Computed values

With GFN1-xTB (tight binding), we obtain for ordered Sn0.25Si0.25Ge0.5 in Fmm2 (+4.5% biaxial strain in the (010) plane) a strain energy of 25.01 meV per atom and a mean in-plane stress (negative in compression) of 3.328 GPa.
With HSE06, we obtain for GaAlNP in R3m (+0.5% biaxial strain in the (0001) plane) a strain energy of 0.524 meV per atom and a mean in-plane stress (negative in compression) of 1.137 GPa.
Calculations on BAl4As4Sb in I-4m2 (+3% shear strain between [100] and [001]) with r²SCAN+SOC yield a strain energy of 3.406 meV per atom and a τ of 1.637 GPa.
With PBEsol, we obtain for Li2GeSe2Te in Imm2 (+1.5% biaxial strain in the (001) plane) a strain energy of 1.328 meV per atom and a mean in-plane stress (negative in compression) of 0.559 GPa.
With MACE-MPA-0+D3(BJ) (machine-learned potential), we obtain for In2Al5P3As4 in R3m (-3% uniaxial strain along [0001]) a strain energy of 8.054 meV per atom and an applied uniaxial stress (σ > 0 for tension) of -3.661 GPa.
Calculations on Cs2Pd2PtSe4 in Fmmm (-0.75% biaxial strain in the (010) plane) with MACE-MPA-0 (machine-learned potential) yield a strain energy of 0.272 meV per atom and a mean in-plane stress (negative in compression) of -0.194 GPa.
Calculations on ordered Sc0.5Ga0.5N in R-3m (+2% uniaxial strain along [0001]) with r²SCAN yield a strain energy of 5.244 meV per atom and an applied uniaxial stress (σ > 0 for tension) of 8.230 GPa.
Calculations on Mg3ZnO4 in Pmm2 (+3% biaxial strain in the (001) plane) with PBEsol yield a strain energy of 9.957 meV per atom and a mean in-plane stress (negative in compression) of 4.816 GPa.
With PBEsol, we obtain for SrThCl6 in R-3 (+2.25% shear strain between [11-20] and [0001]) a strain energy of 0.487 meV per atom and a τ of 0.217 GPa.
With r²SCAN, we obtain for NbFeSb in F-43m (-3% biaxial strain in the (001) plane) a strain energy of 40.87 meV per atom and a mean in-plane stress (negative in compression) of -12.97 GPa.
Calculations on CdS in P42/mnm (-3.6% uniaxial strain along [110]) with PBEsol yield a strain energy of 4.286 meV per atom and an applied uniaxial stress (σ > 0 for tension) of -1.407 GPa.
Calculations on InS (indium monosulfide) in Pnnm (+1% biaxial strain in the (100) plane, other dimensions held) with r²SCAN yield a strain energy of 1.581 meV per atom and a mean in-plane stress (negative in compression) of 0.995 GPa.
Calculations on Cs2NaIrCl6 in Fm-3m (+0.8% uniaxial strain along [110]) with PET-OMAD-S (machine-learned potential) yield a strain energy of 0.171 meV per atom and an applied uniaxial stress (σ > 0 for tension) of 0.249 GPa.
Calculations on Pb2SnSTe2 in P3m1 (-1.6% biaxial strain in the (0001) plane) with r²SCAN+rVV10 yield a strain energy of 3.640 meV per atom and a mean in-plane stress (negative in compression) of -1.195 GPa.
Calculations on Pb2Ge2STe3 in R3m (+3.6% biaxial strain in the (0001) plane, other dimensions held) with PET-OMat-S (machine-learned potential) yield a strain energy of 18.60 meV per atom and a mean in-plane stress (negative in compression) of 2.550 GPa.
Calculations on MgTiN2 in R-3m (+3% biaxial strain in the (0001) plane) with PBEsol yield a strain energy of 27.83 meV per atom and a mean in-plane stress (negative in compression) of 14.85 GPa.